Ti2Si (P6_3/mmc, #194); r2SCAN meta-GGA; ε1 at 633 nm: 0.41; imaginary part of the dielectric function at 633 nm: 22
In2PaCl6 (P2_1/c, #14); r²SCAN+rVV10 shifted to the HSE06 gap; optical absorption edge at 1 μm⁻¹ (direct transitions only): 3.89 eV; theoretical E_onset − Eg: 0.63 eV; optical absorption edge at 10 μm⁻¹ (direct transitions only): 5.75 eV; direct-transition absorption coefficient α(589 nm): 0.00 per μm; η_max of an ideal 0.5 μm thick solar cell (direct transitions only): 0.4 %
Pd5PtSn4 (Immm, #71); r2SCAN meta-GGA; product of resistivity and electron mean free path along the least favourable axis: 22.6 ×10⁻¹⁶ Ω m²
Zr2BrCl3 (P-6m2, #187); r²SCAN+rVV10; ⟨q_Bader⟩(Zr): 1.42 e; ⟨q_Bader⟩(Br): -0.66 e; ⟨q_Bader⟩(Cl): -0.73 e
K5NaO2Cl2 (Amm2, #38); r²SCAN+rVV10; principal component of the electric field gradient at the sodium site: -5.15 ×10²¹ V/m²; η of the EFG at Na: 0.07; absolute value of eQV_zz/h at the sodium nucleus: 13.0 MHz; highest Na NQR frequency: 6.48 MHz; principal component of the electric field gradient at the oxygen site: 1.49 ×10²¹ V/m²; η of the EFG at O: 0.10
Cs3KNa2I6 (C2/m, #12); r²SCAN+rVV10; theoretical direct gap Eg^dir: 4.20 eV; theoretical Eg^SOC: 3.90 eV
C8H18O4S4 (C2/c); r²SCAN+rVV10; energy separation between the two highest valence bands: 0.00 eV
Zn2GeAs4 (Pnma, #62); r2SCAN meta-GGA; hole effective mass along the b axis: 0.44 m₀; hole effective mass along c: 0.53 m₀; hole effective mass along [100]: 0.78 m₀
Hf6RhGa2 (P-62m, #189); r2SCAN meta-GGA; ⟨ε2^inter⟩ (800–2500 nm): 29
Ba2MgAu3Ge4 (P-4m2, #115); r2SCAN meta-GGA; bulk modulus B: 69 GPa
Sr2Ca3As3 (P6_3/mcm, #193); r²SCAN+rVV10; product of resistivity and electron mean free path along the least favourable axis: 395 ×10⁻¹⁶ Ω m²; transport spin polarization: 0.0 %
NaTl5Br6 (C2/m, #12); r²SCAN+rVV10; shortest Na–Br distance: 2.97 Å; shortest Tl–Br distance: 3.23 Å
Sc2Ru5GaSi2 (P4/mbm, #127); r2SCAN meta-GGA; Bader volume averaged over Sc sites: 10.3 Å^3; Bader volume averaged over Ru sites: 19.0 Å^3; Bader volume averaged over Ga sites: 12.7 Å^3; Bader volume averaged over Si sites: 9.8 Å^3
Mg2NF (I41/amd); r2SCAN meta-GGA; electron effective mass in the ab plane: 0.32 m₀; c-axis electron effective mass: 0.31 m₀
C6H6CdINO3 (P-1, #2); r²SCAN+SOC; valence-band spin splitting Δv: 0.00 meV; VB spin-splitting coefficient α: 0.00 eV Å; spin splitting ΔCB: 0.00 meV; linear spin-splitting coefficient of the conduction band: 0.00 eV Å
LuGa3 (Pm-3m); r2SCAN meta-GGA; interband ε2 at 3 eV: 15; interband ε2 at 5 eV: 6.8
CdBe2Se3 (Fdd2, #43); r2SCAN meta-GGA; energy separation between the two highest valence bands: 0.00 eV
RhIr2Zn (C2/m, #12); r2SCAN meta-GGA; cell volume per atom: 14 Å3/atom
CsUMoO6 (Imma, #74); r²SCAN+U shifted to the HSE06 gap; theoretical E_onset − Eg: 0.81 eV; optical absorption edge at 10 μm⁻¹ (direct transitions only): 2.22 eV; direct-transition absorption coefficient α(589 nm): 7.4 per μm; η_max of an ideal 0.5 μm thick solar cell (direct transitions only): 1.9 %
Ba2SeBr2 (R-3m, #166); r²SCAN+rVV10 shifted to the HSE06 gap; refractive index extrapolated to infinite wavelength: 1.91; ε∞: 3.63; n(589 nm): 1.97; Δn(λ → ∞): 0.048; refractive-index anisotropy at 589 nm: 0.056; Abbe value: 21
SrThBr6 (C2/m, #12); r²SCAN+SOC; valence-band spin splitting Δv: 0.00 meV; VB spin-splitting coefficient α: 0.00 eV Å; spin splitting ΔCB: 0.00 meV; linear spin-splitting coefficient of the conduction band: 0.00 eV Å
Ca2ScAg2 (P4/mbm, #127); r2SCAN meta-GGA; ε1 at 633 nm: -9.8; imaginary part of the dielectric function at 633 nm: 14
Ca2ZnSbAs (P2_1/m, #11); r²SCAN+rVV10; bulk modulus B: 37 GPa
zinc-blende MnTe; r²SCAN+rVV10; B/G ratio: 3.66; longitudinal acoustic velocity: 3.42 km s⁻¹; sound velocity vT (shear mode): 1.53 km s⁻¹; average acoustic velocity: 1.73 km s⁻¹; Debye temp.: 164 K; minimum lattice thermal conductivity κ_min: 0.37 W/m·K; vs expt.: MnTe (hexagonal, P63/mmc): longitudinal speed of sound 3.32 km/s (306 K, in 40 kOe magnetic field), transverse speed of sound 1.83 km/s (81 K, in 40 kOe magnetic field), Debye temperature 160 K
ScNb3C4 (Cmmm, #65); r2SCAN meta-GGA; reflectance trough wavelength: 660 nm; R at the reflectance dip: 33 %
HgSn4Br8 (C2/m, #12); r²SCAN+rVV10; E_form: -0.7 eV/atom
La2Ir3ZnSb4 (P-4m2, #115), 193Ir Mössbauer effect; r2SCAN meta-GGA; average isomer shift relative to Ir metal: -0.37 mm/s
Hf2MnRu (P4/mmm); r2SCAN meta-GGA; 400–700 nm absorption cross section per volume of a sphere in water in the small-particle limit: 14 μm²/μm³; 700–1350 nm absorption cross section per volume of a sphere in water in the small-particle limit: 4.3 μm²/μm³
KYCuSe3 (P2_1/m, #11); r²SCAN+rVV10; partial DOS of Y 4d states at EF per eV and Y atom: 0.12; partial DOS of Cu 3d states at EF per eV and Cu atom: 0.85; partial DOS of Se 4p states at EF per eV and Se atom: 0.79
CaMg2Ag (Cmcm, #63); r2SCAN meta-GGA; product of resistivity and electron mean free path along the least favourable axis: 21.4 ×10⁻¹⁶ Ω m²
TaCoIrZn (F-43m, #216); r2SCAN meta-GGA (remark: metallic, and in good metals electrons carry most of the heat); B/G ratio: 2.76; longitudinal acoustic velocity: 4.84 km s⁻¹; sound velocity vT (shear mode): 2.39 km s⁻¹; average acoustic velocity: 2.68 km s⁻¹; Debye temp.: 331 K; minimum lattice thermal conductivity κ_min: 0.92 W/m·K
Sc4SnAsSe2 (P2/m); r2SCAN meta-GGA; ⟨q_Bader⟩(Sc): 1.61 e; ⟨q_Bader⟩(Sn): -1.69 e; ⟨q_Bader⟩(As): -1.80 e; ⟨q_Bader⟩(Se): -1.46 e